Calculated properties

r²SCAN predicts that BaCo2N2 in I4/mcm has a volume per atom of 16.4 Å³/atom.
SevenNet-l3i5 (machine-learned potential) gives the (1 0 0) C54 RuAl2 surface (5.9 Å film) a specific surface energy of 1.94 J m-2.
PET-OMat-S+D3(BJ) (machine-learned potential) gives Sr3SSe2 in P-3m1 an elastic stiffness c44 of 39.73 GPa, a Hill-averaged Poisson ratio of 0.229, a longitudinal acoustic velocity (polycrystalline average) of 4.471 km s⁻¹, a transverse wave speed cT in a polycrystalline solid of 2.652 km s⁻¹ and a Debye temperature derived from elastic moduli of 284.6 K.
HISS gives a neutral Ge vacancy in Zr4Co7Ge6 in Im-3m (34-atom cell) a density of states N(E) averaged over approximately EF ± 0.4 eV of 0.272 states/eV per atom.
WC gives neutral Ti on the Ta site in HfTi2TaN4 in Pmm2 (32-atom cell, from the pure elements) (remark: doubtful: it includes the strain energy of another functional's geometry) a formation energy E_f of -1.02 eV.
GGA-PBEsol predicts that Nb substituting for Ta in TaMoN in P4/nmm (1 in 8) has a substitutional energy of -0.06 eV.
BEEF-vdW gives MoNiP in P-62m a density of states N(E) averaged over approximately EF ± 0.4 eV of 0.691 states/eV per atom.
r2SCAN+D3(BJ)-ATM predicts that Sr2Pd2Zn3 in C2/m has a density of states N(E) averaged over approximately EF ± 0.2 eV of 0.404 states/eV per atom.
GGA-PBEsol gives Ni3Si4 in C2/m a density of states N(E) averaged over approximately EF ± 0.4 eV of 0.320 states/eV per atom.
HSE gives Pt on the Ag site in AgP3O8 in C2/m (1 in 4) a substitutional energy of 2.47 eV.
GGA-PBEsol gives the neutral Nb vacancy (next to 8 Mn) in Nb4Mn3Fe in Pmmm (32-atom cell, from the pure elements) a formation energy E_f of 3.37 eV.
r2SCAN+rVV10 gives neutral S on the Te site (site 1 of 7) in ordered WS0.25Te1.75 in P3m1 (36-atom cell, from the pure elements) a formation energy E_f of -1.22 eV.
MACE-MPA-0 (machine-learned potential) predicts that the (0 1 0) HfW3C4 surface in C2/m (4.7 Å film) has a specific surface energy of 2.39 J m-2.
GGA-PBEsol gives MnFe3Si8 in P4/mmm an a-axis length of 2.688 Å and a c lattice constant of 20.44 Å.
HSE predicts that the neutral Au vacancy in MgPtPdAu in Pmmm (32-atom cell) has a density of states N(E) averaged over approximately EF ± 0.4 eV of 0.364 states/eV per atom.
PET-OMat-S (machine-learned potential) predicts that Y4Sb2PBi in P4/mmm has a bulk modulus of 60 GPa.
r²SCAN gives the (1 1 0) YIrGe surface in Pnma (7.2 Å film) a calculated energy band gap of 0.00 eV.
r²SCAN predicts that ordered Cd0.5Zn0.5Se0.75Te0.25 in Cm has an a-axis length of 28.61 Å, a length of lattice vector b of 4.242 Å and a c lattice constant of 7.378 Å.
HSE gives the (10-10) ordered Sn0.5Ge0.5 surface in P6_3mc (3.7 Å film, hydrogen-capped) an EA of 3.39 eV.
r²SCAN gives Ag on the Hg site (site 2 of 5) in Hg5ZnS6 in P3m1 (1 in 20) (remark: doubtful: the moment doesn't fit the electron count, so bands are partly filled on this k-mesh) a net spin magnetization integrated over the cell of 0.545 μB and a largest on-site spin moment of 0.076 μB.
LDA predicts that YBiC3N6 in R3c (remark: doubtful: it includes the strain energy of another functional's geometry) has an enthalpy of formation of -0.46 eV per atom.
GGA-PBEsol predicts that Pb substituting for Sn in Ti5Sn3 in P63/mcm (1 in 12) has a density of states N(E) averaged over approximately EF ± 0.4 eV of 0.933 states/eV per atom.
r²SCAN predicts that TiNbSi in Ima2 has an average bond length from Nb to its 15 closest atoms of 3.003 Å.
TM gives Cd substituting for Al in YAlGe in I4/mmm (1 in 10) (remark: doubtful: it includes the strain energy of another functional's geometry) a substitutional energy of 0.37 eV.
r²SCAN gives Zr substituting for Ti in TiTaGe in P31m (1 in 9) a substitutional energy of 0.67 eV.
r²SCAN gives the neutral Ta vacancy (11-fold site) in Ta5AlSi2 in I4/mcm (32-atom cell) an average outward displacement of the defect's nearest neighbors of -0.036 Å and a maximum host-atom displacement of 0.219 Å.
PET-OMAD-S (machine-learned potential) predicts that a neutral As vacancy in a sheet of Te2As2Se (60-atom cell, from the pure elements) has a formation energy E_f of 0.69 eV.
SOGGA11 gives As on the Sb site (next to 3 Al and 1 Ga) in ordered Ga0.25Al0.75Sb in Pmm2 (1 in 16) a substitutional energy of -0.63 eV.
HSE06+D3 predicts that a sheet of Sr2SeBr2 in R-3m (1 layer) has a calculated direct gap Eg,dir of 4.886 eV.
HSE predicts that the (0001) surface of Pt2Au in P-3m1 (7.0 Å film) (remark: doubtful: the k-mesh, or the interpolation on it, may be too coarse) has an electron work function of 6.11 eV.
r²SCAN gives Zn substituting for Ga in AgGa2AsSe2 in I-4m2 (1 in 10) a calculated widest DOS gap near the Fermi level EF of 0.449 eV and a calculated E_LUMO − E_HOMO of 0.000 eV.
HSE gives Ru2NiAl2 in I4mm (remark: doubtful: it includes the strain energy of another functional's geometry) an enthalpy of formation of -0.50 eV per atom.